gas-phase ion-pair formation e⁻ + La(OMe) → La⁺ + OCH3⁻ + e⁻; B2GP-PLYP-D3(BJ)//ωB97X-D3(BJ) (remark: not checked against measurements; an atom's spin-orbit lowering may be too small); thermodynamic threshold (T = 0 K): 9.12 eV
reaction GeOCl2(g) + e⁻ → GeOCl⁺(g) + Cl⁻(g) + e⁻; r2SCAN-D4//ωB97X-D3(BJ) (remark: not checked against measurements); thermodynamic threshold (T = 0 K): 9.28 eV